r2SCAN gives Ba2Sc8Ir5Cu3 (P4/nmm) a volumetric mass density of 7.52 g/cc, an energy relative to competing phases of 24 meV per atom, a cohesive energy of 5.36 eV/atom and an electronic DOS g(E_F) of 0.51 per eV per atom.
r2SCAN gives Lu4BiSb3 (Pm-3m, no. 221) a calculated band gap of 0.00 eV.